Compound  Symmetry  System  Theory  Remark  Result
(2×1)-reconstructed Si(100) surface with one Si–OH and one Si–H per dimer, all Si–OH on the same side of the row  -  Zr atom (bonded to 4 Cl, and to 2 O of the surface) of intact adsorbed ZrCl4, areal coverage of 0.85 per square nanometer  PBEsol ΔSCF on r2SCAN+rVV10 geometries  its lab check passed, but had no case like this; its calibration, in a metal, may not carry over; less sure, as electrons probably drifted into a level that the hole pulls down; less sure for a transition metal in a compound  Zr 3d5/2 binding energy (referenced to the vacuum level of the adsorbate-free surface, calibrated to one measured line) 186.24 eV
4H-SiC  P63mc  Li on Si's site, 4H polytype, quasi-cubic (k) Si site, neutral, 3 unpaired electrons, 1e20 defects/cm³  r2SCAN + T-matrix and Boltzmann transport  this method missed its lab check; leaves out scattering by the defect's spin or reorientation; the change in the bonds probably reaches beyond the atoms calculated  lattice thermal conductivity perpendicular to the c axis at 300 K 199 W/m·K; lattice thermal conductivity along the c axis at 300 K 173 W/m·K
clean GaP(001)-2×4 with mixed dimers  -  neutral C atom on P's site, 2.36 nm² cell  rev-vdW-DF2//r2SCAN+rVV10  r2SCAN+rVV10 missed its lab check; includes a rearrangement of the surface  segregation energy from the seventh atomic layer to the top atomic layer (negative if favourable) 0.77 eV
zinc-blende gallium arsenide  -  substitutional bromine impurity at the arsenic site, under the most favourable growth conditions for the dopant, Δμ_Br = -1.31 eV and Δμ_As = -0.9 eV relative to the elemental phases  r2SCAN with HSE06 band edges  not converged with the cell's size; not checked against measurements  formation energy at the VBM for charge state +1 1.51 eV
CO adsorbate on hydroxylated hexagonal wurtzite ZnO(10-10) with surface densities of 3.0 nm⁻² terminal OH, 3.0 nm⁻² bridging OH and 3.0 nm⁻² H2O  -  coverage 0.75 per nm², reacted: CHO2 (with OH from the surface, on Zn)  HSE06-D3//r2SCAN+rVV10  not checked against measurements; other products may be lower  adsorption energy with surface reaction, referenced to the gas-phase molecule (exothermic negative) -0.34 eV
indium antimonide-I  -  substitutional sodium impurity at the indium site (Na_In), best-case growth conditions for incorporation, μ_Na = -0.89 eV and μ_In = -0.41 eV with the elemental standard states as zero  r2SCAN+rVV10 with HSE06 band edges  an unsure finite-size correction; not checked against measurements  formation energy at the VBM for charge state 0 2.23 eV; formation energy at the VBM for charge state -2 2.48 eV
the reaction SiF3N(CH3)2* → SiF2N(CH3)2* + F* on Si-terminated TaSi2(10-12)  -  -  r2SCAN+rVV10//rev-vdW-DF2  not checked against measurements  ΔE_rxn (species adsorbed separately) -0.78 eV
CH3CCH on Ru(10-11)  -  -  detailed balance with unit sticking on RPBE//rev-vdW-DF2  the same calculation in rev-vdW-DF2 missed its lab check on binding energies  log10(k_des/s⁻¹) at 200 °C -7.1; log10(k_des/s⁻¹) at 300 °C -2.9; log10(k_des/s⁻¹) at 400 °C 0.1